Simulation summary

LAK on r2SCAN geometries run on amorphous InGaZnO4 of low density (4.75 g/cm³), Zn atom (bonded to 4 O; 3.42 Å from the defect) at interstitial H (charge +1; as a hydroxyl; nearest metals Ga at 2.6 Å, In at 2.8 Å, Ga at 2.9 Å, Zn at 3.0 Å and Zn at 3.4 Å) (remark: such values missed their lab check; a learned potential made the glass; the sign means little, as η is near 1) finished: nuclear quadrupole coupling constant C_Q of ⁶⁷Zn = 7.8 MHz